compound & symmetry & theory & result \\
\hline
Mn$_4$PbSb$_3$ & P6$_3$/mmc, no. 194 & r2SCAN & noncollinear (NCL) energy gain ΔE vs. the lowest collinear (CL) state 0.0 meV per magnetic atom; frozen-geometry noncollinear (NCL) energy gain 0.0 meV per magnetic atom; noncoplanar energy gain ΔE vs. the lowest collinear or coplanar spin arrangement 0.0 meV per magnetic atom; stabilisation energy of the lowest-energy order found (collinear or non-collinear) with respect to the candidate's own magnetic order 0.0 meV per magnetic atom; resultant moment per magnetic site with spin orientations relaxed 3.70 Bohr magnetons; magnetization allowing for noncollinear spins 0.98 T \\
Cs2TlCoF6 & Fm-3m & r2SCAN+U & largest local moment 3.13 Bohr magnetons; magnetic polarization J 0.00 T; energy change from FM to the most stable non-FM ordering -9 meV per magnetic atom \\